First-principles data

HSE06 predicts that substitutional W on the In site in tetragonal ordered In₀.₅Al₀.₅P (space group P-4m2, #115) has a distance from the W atom to its nearest neighbour, P (charge -1) of 2.35 Å and a displacement of the W atom from the lattice site (charge -1) of 0.02 Å.